Computed values

DFT (r2SCAN) gives an O atom (bonded to 1 In, 1 Ga and 2 Zn; 3.32 Å from the defect) at an O vacancy (charge 0; the missing O was bonded to 1 In and 3 Zn; nearest metals Zn at 1.6 Å, In at 1.7 Å, Zn at 1.8 Å, Zn at 2.8 Å and Zn at 3.3 Å) in am-InGaZnO4 (remark: not checked against measurements; a learned potential made the glass; includes a lasting rearrangement of the glass; with the core hole its sign may differ) an initial-state ΔBE(O 1s) vs. the O mean in the defect-free film of 0.26 eV and an O 1s binding energy shift without final-state effects, relative to the same atom in the absence of the defect of 0.23 eV.